DFT results

compound & symmetry & case & method & remark & result \\
\hline
amorphous WO$_3$ slab with a surface OH density of 4.1 per nm², modeling the native oxide on tungsten & - & reaction HfCpCl3 → Hf(C5H5)Cl2* + Cl* (HfCpCl3 = trichloro(cyclopentadienyl)hafnium), simulation cell cross-section 1.46 nm² & rev-vdW-DF2//r2SCAN+rVV10 & not checked against measurements; one patch of a glass that a learned potential made & adsorbed-product state energy with respect to the isolated reactants 0.02 eV \\
gaseous ScCp2(OtBu) & - & - & PBE0-D3(BJ) & - & shortest Sc–C bond distance between the central atom and a ligand 2.477 Å; longest Sc–C distance from central atom to ligand 2.504 Å; central-atom-to-ligand Sc-O distance 1.870 Å; intrinsic atomic orbital charge on the central Sc 1.33 e; atoms-in-molecules (AIM) charge of the central Sc atom 1.91 e \\
(110)-oriented SrTiO$_3$/LaAlO$_3$ perovskite superlattice & - & 3 and 1 cation planes in turn, stress-free, space group P21/m, pseudocubic axes a ≤ b, single domain at 0 K and fixed strain & DFT-LDA & the same calculation in r2SCAN+rVV10 missed its lab check; omits the quantum motion that keeps real SrTiO3 non-polar & ε$_r$ (E ⊥ layers, between ±1 MV/cm) 76.5; change in cross-plane polarization from 0 to 1 MV/cm 6.69 μC cm⁻²; energy-storage density W at E = 1 MV/cm (E ⊥ layers) 3.31 J/cm³ \\
bare CoSi2(111), ending in a Si-Co-Si trilayer & - & Zr atom (bonded to 3 N and 5 C) of intact adsorbed ZrCp(NMe2)3, coverage 0.91 per nm² & PBEsol ΔSCF on r2SCAN+rVV10 geometries & not checked against measurements; less sure for a transition metal in a compound & core-level Zr 3d5/2 binding-energy shift (relative to Zr bonded to 3 N and 5 C in gaseous ZrCp(NMe2)3, after adding the adsorbate-free surface's work function) 0.88 eV \\
Pd2Si & P-62m & 0.2 at.% excess Si & r2SCAN + transition-state theory with r2SCAN vibrations & this method missed its lab check on diffusion in compounds; the vibrations may not be converged with the k-points; the crystal distorts easily, so it may depend on the cell; may be far off, as the crystal is nearly unstable; a lower path may exist & log10 D_Pd (cm²/s) at 100 °C, ∥ c, net transport, not tracer -22.2; log10 D_Pd (cm²/s) at 300 °C, ∥ c, net transport, not tracer -15.5; log10 D_Pd (cm²/s) at 400 °C, ∥ c, net transport, not tracer -13.6; Arrhenius pre-exponential term for net Pd transport diffusivity along [001], not tracer diffusivity 0.001 cm²/s \\
2H-WSe2 (P63/mmc) with As on 2.08% of the Se sites (6.7×10²⁰ cm⁻³) & - & bulk layered crystal, periodic array of neutral dopants, at the undoped r2SCAN+rVV10 lattice, no spin-orbit coupling & r2SCAN on r2SCAN+rVV10 geometries & the same calculation in HSE06 missed its lab check; the sampled k-points may miss some valleys & optical effective mass for the same hole doping modelled by a uniform neutralising background instead of dopants 0.860 m_0; unscreened Drude plasma frequency of the pure host with equivalent jellium-compensated hole doping 1.04 eV \\
indium gallium oxide (amorphous, 1 In per 2 Ga) & - & O atom (bonded to 1 In and 2 Ga; 3.94 Å from the defect) at an O vacancy holding one H (charge -1; as H on metal; the missing O was bonded to 1 In and 3 Ga; nearest metals In at 2.0 Å, Ga at 2.1 Å, Ga at 2.2 Å, Ga at 2.4 Å and Ga at 3.2 Å) & HSE06 on r2SCAN geometries & such values missed their lab check; a learned potential made the glass; metals trap two of the electrons, and in HSE06 such forms are almost never as stable as charge +1 & ¹⁷O quadrupole coupling C_Q (eQV_zz/h) 3.26 MHz \\
amorphous In-Ga-Zn oxide (In:Ga:Zn = 2:1:3) & - & In atom (bonded to 5 O; 3.75 Å from the defect) at an O vacancy holding one H (charge -1; as H on metal; the missing O was bonded to 1 In, 2 Ga and 1 Zn; nearest metals Ga at 1.3 Å, In at 1.7 Å, Zn at 2.7 Å, Ga at 3.1 Å and Zn at 3.3 Å) & HSE06 on r2SCAN geometries & such values missed their lab check, which had only other elements; a learned potential made the glass; metals trap two of the electrons, and in HSE06 such forms are almost never as stable as charge +1 & ¹¹⁵In NQCC (C_Q) -177 MHz \\